Simulation summary

IrRhNbTa (I-4m2, no. 119) was studied in r2SCAN, where its quadrupole coupling size (Nb) equals 2.77 MHz, its highest NQR line (Nb) equals 0.461 MHz, its field gradient Vzz (Ir) equals 0.86 ×10²¹ V/m² and its field gradient's asymmetry (Ir) equals 0.00.